Computed values

Formula  Space group  Method  Electronic density of states near the Fermi level (within about 0.4 eV) [states/eV per atom]
orthorhombic intermetallic ScTiCu4Al2  Fddd, no. 70  r2SCAN+D3(BJ)+SOC  0.310
tetragonal magnesium silver bismuth antimonide (Mg4Ag4Bi3Sb)  I4mm, no. 107  hybrid DFT (HSE06)  0.152